DFT results

## ZrPdIn5 [P4/mmm]
HSE06 results
compression modulus: 82 GPa